{"compound": "ordered Ge₀.₆₂₅Si₀.₃₇₅", "space_group": "P3m1", "system": "+0.8% uniaxial strain along [1-100]", "method": "Tersoff (force field)", "cell volume per atom [A^3/atom]": 22}
{"compound": "VTa₃C₄", "space_group": "P2₁/m", "system": "-2% biaxial strain in the (001) plane", "method": "PET-OMAD-S (machine-learned potential)", "cell volume per atom [A^3/atom]": 10}
{"compound": "NiCo₄Si₁₀", "space_group": "C2/m", "system": "-1.6% uniaxial strain along [001]", "method": "DFT (PBE)", "cell volume per atom [A^3/atom]": 13}
{"compound": "TiZrBa₂O₆", "space_group": "P4mm", "method": "DFT (r2SCAN)", "cell volume per atom [A^3/atom]": 14}
{"compound": "Cd₂Cu₂N", "space_group": "P4/mmm", "method": "DFT (PBEsol)", "remark": "doubtful: it relaxed to a cell whose proportions differ from the given one's by over 8%", "cell volume per atom [A^3/atom]": 15}
{"compound": "Ga₂CaAs₂", "space_group": "R-3m", "method": "PBE+D3(BJ)", "cell volume per atom [A^3/atom]": 23}
{"compound": "TlCu₂Lu", "space_group": "Fm-3m", "method": "vdW-DF-cx", "cell volume per atom [A^3/atom]": 17}
{"compound": "ZnHgSeTe", "space_group": "R3m", "system": "-2% uniaxial strain along [0001]", "method": "DFT (PBE)", "cell volume per atom [A^3/atom]": 30}